{"compound": "hexagonal close-packed Sn", "system": "(11-20)-oriented surface, 11.8 Å slab", "method": "r2SCAN", "computed band gap [eV]": 0.00, "observed": "bulk Sn (α, Fd-3m): band gap = 0.0 eV (0 K)"}
{"compound": "stannite Cu2Se4SnZn", "method": "HSEsol", "computed gap between filled and empty levels [eV]": 0.544}
{"compound": "Al2Ni", "space_group": "I4/mmm", "system": "In_Al center (10-fold site), 1 out of 20", "method": "LDA", "remark": "doubtful: it includes the strain energy of another functional's geometry", "substitution energy [eV]": 0.66}
{"compound": "ordered Rb0.8K0.2F", "space_group": "Immm", "system": "Vac_F (q = 0) center (site 2 of 3), 30-atom simulation cell, with respect to the elemental phases", "method": "LDA", "remark": "doubtful: it includes the strain energy of another functional's geometry", "formation energy [eV]": 6.64}
{"compound": "Ru5Ta2V", "space_group": "Pbam", "system": "Va_V (q = 0) center, 32-atom host supercell", "method": "PBEsol", "density of states within about 0.4 eV of the Fermi level [states/eV per atom]": 0.686}
{"compound": "As2BeMgP2Si2", "space_group": "C2", "method": "r2SCAN", "density [g/cm³]": 3.144, "mean distance to the nearest neighbour [Å]": 2.295, "lattice constant a [Å]": 7.691, "lattice constant b [Å]": 10.64, "lattice constant c [Å]": 5.440, "β of the conventional cell [°]": 134.4}
{"compound": "CaO6PdSe", "space_group": "P312", "system": "Vac_O (q = 0) center, 27-atom simulation cell, with respect to the elemental phases", "method": "PBEsol", "formation energy [eV]": 2.38}
{"compound": "InNbO6Sr2", "space_group": "P21/c", "system": "Zr_Nb center, 1 out of 4", "method": "r2SCAN", "net spin moment of the cell [μB]": 1, "largest spin moment on one atom [μB]": 0.105}
{"compound": "ordered AlP0.25As0.75", "space_group": "P3m1", "system": "(11-20)-oriented surface, 9.9 Å slab", "method": "r2SCAN", "ionization potential [eV]": 5.78}
{"compound": "AlB2-type VB2", "space_group": "P6/mmm", "system": "(10-11) surface, 7.8 Å film", "method": "LDA", "density of states within about 0.2 eV of the Fermi level [states/eV per atom]": 0.386}
{"compound": "Al2CaO4", "space_group": "P21/m", "system": "Re_Al center (site 1 of 2), 1 out of 8", "method": "GAM", "net spin moment of the cell [μB]": 2, "largest spin moment on one atom [μB]": 1.577}
{"compound": "Br3ClPdTl2", "space_group": "Amm2", "system": "Vac_Tl (q = 0) center, 28-atom host supercell", "method": "HSE06", "computed widest gap near the Fermi level [eV]": 1.809, "computed gap between filled and empty levels [eV]": 0.000}